Computed values

Calculations on Mg₃N₂(112̄0) in No. 167 (10.8 Å thick) with hybrid DFT (HSE06) yield a γ_surf of 1.66 J m⁻². With DFT (r2SCAN), we obtain for the v_Ni⁰ defect in Ni₂BaSi in No. 194 (supercell size: 32 atoms) an average displacement of first-nearest-neighbor atoms away from the defect site of 0.005 Å and a displacement d_max of the most displaced host atom of 0.170 Å. With PBEsol+DMFT, we obtain for cubic Al₃Ti a highest long-lived on-site d-electron moment in the paramagnetic (PM) phase of 0.157 μ_B, a max. d-shell μ_inst of 1.656 μ_B and a QP mass enhancement of 1.130. With OFR2, we obtain for MoHf₂Si₂ in No. 127 an E_form of -0.77 eV atom⁻¹. With DFT (r2SCAN), we obtain for ZnCdTe₂ in No. 8 a unit-cell edge length a of 7.741 Å, a length of lattice vector b of 4.469 Å and a cell parameter along the c axis of 29.56 Å. Calculations on the Zn_Si defect in ZrSiS in No. 129 (1 of 8 replaced) with DFT (r2SCAN) yield a unit-cell edge length a of 3.547 Å, a cell parameter along the c axis of 8.163 Å, an average bond length at the dopant site (8 nearest neighbors) of 2.674 Å and a relative change in volume per atom of 0.103 %. Calculations on the O_C defect in rock-salt ThC in No. 225 (1 of 16 replaced) with optPBE-vdW yield a D(E) averaged from about 0.4 eV below to about 0.4 eV above E_F of 0.469 states/eV per atom. With DFT (PBEsol), we obtain for MgZrAg in P4/nmm an E_form of -0.16 eV atom⁻¹. With MACE-MPA-0 (machine-learned potential), we obtain for Cd₄Rb₂Cs₂Sb₃As in No. 107 a v_t (polycrystal) of 1.351 km s⁻¹ and a Debye temperature from elastic constants of 135.3 K. Calculations on a neutral Ti vacancy (next to 4 C and 2 O) in Ti4C3O in Cmmm (32-atom cell) with DFT-LDA yield a D(E) averaged from about 0.4 eV below to about 0.4 eV above E_F of 0.274 states/eV per atom. With DFT (r2SCAN), we obtain for AuCuK₂Cl₂Br₄ in No. 139 an atomic volume of 29.3 Å³/atom. With DFT (r2SCAN), we obtain for the Ge_Ga defect in GaCuMn in No. 189 (1 of 9 replaced) a D(E) averaged from about 0.4 eV below to about 0.4 eV above E_F of 0.435 states/eV per atom, a spin polarization near the Fermi level of -33.44 % and a largest atomic spin magnetic moment of 3.536 μ_B.